Simulation summary

r²SCAN gives Ga2Al4O9 (#165) a bulk modulus of 249 GPa.
r2SCAN with the coupling to phonons predicts that Cu3Ga (#139) has a Sommerfeld coefficient γ in r2SCAN of 3.40 mJ/(mol K²).
HSE06 gives BaGaIO6 (P312) a volume of 14.9 Å³/atom.
BSE on r2SCAN predicts that Si4Se3S (Pmn21) has a linear dichroism of the S K edge of 0.13 Mb and a depth of the S K edge's first peak under the conduction band by the Bethe-Salpeter equation of -1.4 eV.